Simulation summary

According to DFT-r2SCAN, an In atom (bonded to 5 O; to 6 O without the defect; 2.41 Å from the defect) at interstitial H (charge -1; as a hydroxyl; nearest metals Ga at 2.3 Å, In at 2.4 Å, Ga at 2.4 Å, Ga at 2.6 Å and In at 3.0 Å) in amorphous InGaZnO4 (remark: not checked against measurements; a learned potential made the glass; metals trap two of the electrons, and in HSE06 such forms are almost never as stable as charge +1; includes a lasting rearrangement of the glass; without the cell's charged background, about 0.2 eV higher per unit of positive charge; with the core hole its sign may differ) has an initial-state In 1s binding-energy shift (relative to its element's mean in the defect-free film) of 0.26 eV and an initial-state In 1s binding-energy shift (relative to the same atom without the defect) of 0.41 eV.